Computed values

* SrWO4 (space group C2/c), Lu substituting for Sr, 1 in 4: HISS (remark: doubtful: differences from other cells or methods may come from unequal k-meshes, smearings or other settings) largest local magnetic moment (spin contribution) 0.441 μB